First-principles data

* amorphous Co0.75P0.25: DFT-r2SCAN (remark: a learned potential made the glass) specific heat capacity in the harmonic approximation at 100 K 0.233 J/(g K), specific heat capacity in the harmonic approximation at 150 K 0.326 J/(g K), specific heat capacity in the harmonic approximation at 200 K 0.379 J/(g K), specific heat capacity in the harmonic approximation at 250 K 0.410 J/(g K), specific heat capacity in the harmonic approximation at 300 K 0.429 J/(g K), specific heat capacity in the harmonic approximation at 400 K 0.450 J/(g K)
* amorphous Ti78Zr22 oxide: r2SCAN+rVV10 (remark: a learned potential made the glass) specific heat capacity in the harmonic approximation at 100 K 0.219 J/(g K), specific heat capacity in the harmonic approximation at 150 K 0.358 J/(g K), specific heat capacity in the harmonic approximation at 200 K 0.468 J/(g K), specific heat capacity in the harmonic approximation at 250 K 0.552 J/(g K), specific heat capacity in the harmonic approximation at 300 K 0.613 J/(g K), specific heat capacity in the harmonic approximation at 400 K 0.692 J/(g K)
* amorphous As28Ge42Se30: r2SCAN+rVV10 (remark: a learned potential made the glass) specific heat capacity in the harmonic approximation at 100 K 0.221 J/(g K), specific heat capacity in the harmonic approximation at 150 K 0.270 J/(g K), specific heat capacity in the harmonic approximation at 200 K 0.294 J/(g K), specific heat capacity in the harmonic approximation at 250 K 0.306 J/(g K), specific heat capacity in the harmonic approximation at 300 K 0.314 J/(g K), specific heat capacity in the harmonic approximation at 400 K 0.321 J/(g K)
* amorphous Ge31S36Se33: r2SCAN+rVV10 (remark: a learned potential made the glass) specific heat capacity in the harmonic approximation at 100 K 0.238 J/(g K), specific heat capacity in the harmonic approximation at 150 K 0.302 J/(g K), specific heat capacity in the harmonic approximation at 200 K 0.340 J/(g K), specific heat capacity in the harmonic approximation at 250 K 0.363 J/(g K), specific heat capacity in the harmonic approximation at 300 K 0.377 J/(g K), specific heat capacity in the harmonic approximation at 400 K 0.392 J/(g K)
* amorphous Co50Fe21Nb12Zr17: DFT-r2SCAN (remark: a learned potential made the glass) specific heat capacity in the harmonic approximation at 500 K 0.359 J/(g K), specific heat capacity in the harmonic approximation at 600 K 0.362 J/(g K)
* amorphous In73Si14W13 oxide: r2SCAN+rVV10 (remark: a learned potential made the glass) specific heat capacity in the harmonic approximation at 500 K 0.436 J/(g K), specific heat capacity in the harmonic approximation at 600 K 0.451 J/(g K)
* amorphous Al0.51Ti0.49O1.745: r2SCAN+rVV10 (remark: a learned potential made the glass) specific heat capacity in the harmonic approximation at 100 K 0.224 J/(g K), specific heat capacity in the harmonic approximation at 150 K 0.387 J/(g K), specific heat capacity in the harmonic approximation at 200 K 0.525 J/(g K), specific heat capacity in the harmonic approximation at 250 K 0.635 J/(g K), specific heat capacity in the harmonic approximation at 300 K 0.719 J/(g K), specific heat capacity in the harmonic approximation at 400 K 0.831 J/(g K)
* amorphous Al29W71: DFT-r2SCAN (remark: a learned potential made the glass; some cells are partly ordered) specific heat capacity in the harmonic approximation at 500 K 0.175 J/(g K), specific heat capacity in the harmonic approximation at 600 K 0.177 J/(g K)
* amorphous SiZrOxNy (Si:Zr = 78:22, O:N = 71:29): r2SCAN+rVV10 (remark: a learned potential made the glass) specific heat capacity in the harmonic approximation at 500 K 0.797 J/(g K), specific heat capacity in the harmonic approximation at 600 K 0.846 J/(g K)
* amorphous Zn74Hf15Sn11 oxide: r2SCAN+rVV10 (remark: a learned potential made the glass) specific heat capacity in the harmonic approximation at 500 K 0.474 J/(g K), specific heat capacity in the harmonic approximation at 600 K 0.487 J/(g K)
* amorphous Mo45Ni55: DFT-r2SCAN (remark: a learned potential made the glass) specific heat capacity in the harmonic approximation at 500 K 0.322 J/(g K), specific heat capacity in the harmonic approximation at 600 K 0.325 J/(g K)
* amorphous Sb17Ge13Te59Se11: r2SCAN+rVV10 (remark: a learned potential made the glass) specific heat capacity in the harmonic approximation at 100 K 0.177 J/(g K), specific heat capacity in the harmonic approximation at 150 K 0.197 J/(g K), specific heat capacity in the harmonic approximation at 200 K 0.206 J/(g K), specific heat capacity in the harmonic approximation at 250 K 0.210 J/(g K), specific heat capacity in the harmonic approximation at 300 K 0.213 J/(g K), specific heat capacity in the harmonic approximation at 400 K 0.215 J/(g K)